{"compound": "CoSi2", "space_group": "Fm-3m", "system": "fluorite-type structure, in tension along [211], other stresses relaxed", "method": "DFT-r2SCAN", "remark": "past the first instability in r2SCAN", "transverse strain perpendicular to the loading direction and to [01-1] at 17.5% tensile strain [%]": -0.1, "transverse strain perpendicular to the loading direction and to [01-1] at 20% tensile strain [%]": -0.1, "transverse strain perpendicular to the loading direction and to [01-1] at 22.5% tensile strain [%]": -0.1, "transverse strain perpendicular to the loading direction and to [01-1] at 25% tensile strain [%]": 0.1, "transverse strain perpendicular to the loading direction and to [01-1] at 26.2% tensile strain [%]": 0.2, "transverse strain perpendicular to the loading direction and to [01-1] at 27.5% tensile strain [%]": 0.6}